Simulation summary

1. LuFe2O4 in Pm: r2SCAN+U (remark: has imaginary modes) most imaginary phonon frequency -31 cm-1, highest phonon frequency 722 cm-1
2. Sr2SiO4 in P2_1/m: DFT (r2SCAN) (remark: has imaginary modes) most imaginary phonon frequency -69 cm-1, highest phonon frequency 1048 cm-1, highest longitudinal phonon frequency at gamma 1048 cm-1
3. Ba3Gd4O9 in R3: DFT (r2SCAN) (remark: has imaginary modes) most imaginary phonon frequency -12 cm-1, highest phonon frequency 644 cm-1
4. MnSiO3 in C2/c: r2SCAN+U (remark: has imaginary modes) most imaginary phonon frequency -38 cm-1, highest phonon frequency 1097 cm-1, highest longitudinal phonon frequency at gamma 1097 cm-1
5. AgPS in Pnma: DFT (r2SCAN) (remark: has imaginary modes) most imaginary phonon frequency -29 cm-1, highest phonon frequency 527 cm-1, highest longitudinal phonon frequency at gamma 527 cm-1
6. Ge3Te2Se in P-3m1: r2SCAN+rVV10 (remark: has imaginary modes) most imaginary phonon frequency -116 cm-1
7. GeSb2Se4 in R-3m: r2SCAN+rVV10 (remark: has imaginary modes) most imaginary phonon frequency -31 cm-1
8. Sr3Ag2Sc2O5S2 in I4/mmm: DFT (r2SCAN) (remark: has imaginary modes) most imaginary phonon frequency -65 cm-1, highest phonon frequency 813 cm-1, highest longitudinal phonon frequency at gamma 813 cm-1